Calculated properties

Gd12BiNb3O28 (#12) by r2SCAN meta-GGA => enthalpy of formation -3.4 eV per atom
Ag2InGaSe4 (#82) by HSE06+D3 => enthalpy of formation -0.5 eV per atom
Y3GaTe2 (Immm) by r²SCAN+rVV10 => enthalpy of formation -1.3 eV per atom
Sc3InS (#62) by r²SCAN+rVV10 => enthalpy of formation -1.2 eV per atom